According to N12, AgPbSeF (P4/nmm) (-1% biaxial strain in the (001) plane) has an ε(0) of 72.9. According to LDA, LaIrSn3 (I4mm) has a near-Fermi-level density of states (DOS, window half-width ≈ 0.2 eV) of 0.344 states/eV per atom. According to r2SCAN, Al3P2As (C222) (remark: without LO-TO splitting) has a highest Γ-point phonon frequency of 446 cm^-1. At the PBEsol level, CoCu2 (P-62m) (remark: without LO-TO splitting) shows a highest Γ-point phonon frequency of 273 cm^-1. At the PBEsol level, GaAlN2 (P3m1) (+1.2% biaxial strain in the (10-10) plane) shows an average volume per atom of 11.1 Å3/atom. According to PBEsol, Ni2NbPO7 (Cm) (remark: not the ground state) has an average volume per atom of 11.6 Å3/atom. According to r2SCAN, Mg2BeZnSe4 (I-42m) (remark: without LO-TO splitting) has a highest Γ-point phonon frequency of 452 cm^-1. According to LDA, CrTiSi3C5 (P3m1) (+1% biaxial strain in the (0001) plane) has a largest local spin magnetic moment μ_spin of 1.797 μB, an E_strained − E_unstrained of 2.943 meV atom⁻¹ and an average in-plane normal stress (+ tensile, − compressive) of 4.362 GPa.